DFT results

Crystal; Case; Method; Remark; Result
isolated slab with 6 metal-atom layers built from bulk ferroelectric Pca21 ZrO2 in the (011) orientation; polar axis c, with 3 H2O taken up on each face and 1 × (H⁺ taken off on the positive face and H⁺ added on the negative face) per 38 Å² cell; r²SCAN on r²SCAN+rVV10 geometries; "not checked against measurements; rough, as the bare film leaves this phase"; H2O adsorption energy per cell relative to the bare film (negative = favorable) -6.521 eV
isolated slab with 6 metal-atom layers built from bulk ferroelectric Pca21 HfO2 in the (001) orientation; polar axis c, 1×2 cell, with 1 × (O²⁻ added on the positive face and O²⁻ taken off on the negative face) per 52 Å² cell; r²SCAN on r²SCAN+rVV10 geometries; "not checked against measurements; rough, as the bare film leaves this phase"; total-energy difference from the pristine slab per charge pair introduced at the surfaces (negative = stabilizing) 3.172 eV
free-standing wz-GaN(0001) (bulk space group P6_3mc, thickness of 4 cation layers); 2×2 cell, with 1 × (N³⁻ added on the positive face and N³⁻ taken off on the negative face) per 35 Å² cell; PBEsol on r²SCAN+rVV10 geometries; "not checked against measurements; unsure, as the film's gap is nearly or fully closed in r2SCAN+rVV10; rough, as the bare film leaves this phase"; total-energy difference from the pristine slab per charge pair introduced at the surfaces (negative = stabilizing) 1.505 eV
unsupported (100) nanosheet comprising 8 cationic layers of t-Hf0.5Zr0.5O2 (P42/nmc); indexed on a 3.6 × 3.6 × 5.2 Å cell, Hf and Zr in alternate planes, with 2 H2O taken up on each face per 37 Å² cell; r²SCAN+rVV10; "this method missed its lab check; rough, as the bare film leaves this phase"; binding energy per adsorbed H2O relative to the pristine film (negative for favorable binding) -1.546 eV
a free-standing (0001) film of 2 cation layers cut from wurtzite (P63mc) AlN; 2×2 cell, with 3 × (OH⁻ added on the positive face and H⁺ added on the negative face) per 33 Å² cell, faces named by its polarization as cut; r²SCAN on r²SCAN+rVV10 geometries; "not checked against measurements; the film left that phase as it relaxed, and what it became depends on the search; the phase may yet survive in DFT; rough, as the bare film leaves this phase"; H2O adsorption energy per pair of charges placed on the faces, relative to the clean slab (negative if exothermic) -2.329 eV
free-standing (0001) film of 4 cation layers cut from hexagonal (P-3m1) La2O3; indexed on a 3.9 × 3.9 × 6.1 Å cell, 2×2 cell, with 5 H2O taken up on each face per 53 Å² cell; r²SCAN+rVV10; "this method missed its lab check; the film left that phase as it relaxed, and what it became depends on the search; the phase may yet survive in DFT"; binding energy per adsorbed H2O relative to the pristine film (negative for favorable binding) -1.359 eV